At the HSE06 level, Os substituting for Zr (Os_Zr) in m-ZrO2 (-3 charge state, S = 1/2, symmetry close to C1) (remark: this charge is never the stable one) shows a total spin population on the O atoms of 0.15 electrons, a total spin population on the Os atoms of 0.91 electrons and a total spin population on the Zr atoms of -0.06 electrons.